Calculated properties

formula & symmetry & case & functional & remark & formation energy [eV per atom] & experimental value \\
\hline
Al2AsSb & P-4m2 & - & SCAN & doubtful: it includes the strain energy of another functional's geometry & -0.4 & - \\
GaB2N2As & P3m1 & - & SevenNet-l3i5 (machine-learned potential) & - & -0.1 & - \\
tetragonal VO2 & I41/amd, #141 & - & PBE & - & -2.3 & V2O4 (alpha, P21/c): formation enthalpy -1427.2 kJ/mol (298 K) \\
LiCuTa2O6 & R32 & - & MACE-MPA-0 (machine-learned potential) & - & -2.5 & - \\
cubic NaO & Pm-3m, #221 & - & PBEsol+D3(BJ) & doubtful: it includes the strain energy of another functional's geometry & -0.7 & Na2O2 (P-62m): formation enthalpy -510.9 kJ/mol (298 K) \\
monoclinic Bi5SbSe4Te5 & Cm, #8 & - & SevenNet-l3i5+D3(BJ) (machine-learned potential) & - & -0.3 & - \\
tetragonal VTi2MoSi8 & P4/mmm, #123 & - & PBE & doubtful: it includes the strain energy of another functional's geometry & -0.4 & - \\
ZnIn2O4 & I4/mmm & - & MACE-MPA-0 (machine-learned potential) & - & -1.2 & - \\
tetragonal CsK2VF7 & P4/mbm, #127 & - & PBE+U & - & -3.1 & - \\
orthorhombic TaNbN2 & Pmm2, #25 & ordered, space group Pmm2, 33% unlike pairs & LDA & - & -1.8 & - \\
MgAg5P & P4/mmm & - & PBE & doubtful: it includes the strain energy of another functional's geometry & 0.0 & - \\
α-Sr2VO4 & - & - & PBEsol & - & -2.9 & - \\